Calculated properties

vdW-DF-C09 gives the point defect $\mathrm{K_{Ba}}$ in tetragonal intermetallic Ba$_{3}$Mg$_{4}$Zn$_{4}$ (space group I$\bar{4}$2m, no. 121) (1/9 substitution) an electronic DOS in a window of about ±0.4 eV centered on the Fermi energy of 0.767 states/eV per atom.

HSE06 gives Hg substituting for Zn (site 2 of 2) in Zn3V2O8 (space group Cmce) (1 in 6) a ΔE$_{sub}$ of 3.20 eV.

r²SCAN+D3(BJ)-ATM predicts that the tetragonal intermetallic Rh$_{4}$Pt$_{5}$ (110) surface (space group I4/mmm, no. 139) (film thickness 11.6 Å) has a surface energy γ of 2.46 J m-2.

WC predicts that the point defect $\mathrm{V_{Co}}^{0}$ in monoclinic iron cobalt phosphide (FeCoP$_{4}$) (space group P2/m, no. 10) (calculated in a cell of 24 atoms) has an electronic DOS in a window of about ±0.4 eV centered on the Fermi energy of 0.379 states/eV per atom, a spin polarization P close to the Fermi level of 6.78 %, a net spin magnetisation per cell of 0.602 μ_B and a maximum atom-resolved spin moment of 0.156 μ_B.

PBEsol gives orthorhombic barium aluminum indium oxide (Ba$_{6}$AlIn$_{3}$O$_{12}$) (space group Amm2, no. 38) a formation energy from the elements of -2.42 eV/atom.

HSE12s predicts that a neutral Ga-on-In antisite (site 5 of 6) in ScIn6GaN8 (space group Pm) (32-atom cell) has a theoretical widest band gap in the vicinity of the Fermi level of 1.437 eV and a theoretical HOMO-LUMO energy gap ΔE$_{HL}$ of 1.437 eV.

r2SCAN predicts that the (10$\bar{1}$0) face of hexagonal scandium hafnium boride (Sc$_{2}$HfB$_{6}$) (space group P6/mmm, no. 191) (film thickness 14.1 Å) has an electron work function of 3.68 eV.

PET-OMAD-S (machine-learned potential) predicts that the point defect $\mathrm{Li_{i}}^{0}$ in monoclinic zirconium tungsten molybdenum sulfide (ZrW$_{2}$MoS$_{8}$) (space group Cm, no. 8) (supercell size: 24 atoms, reference: pure elements) (remark: doubtful: it includes the strain energy of another functional's geometry) has a defect formation energy of -2.19 eV.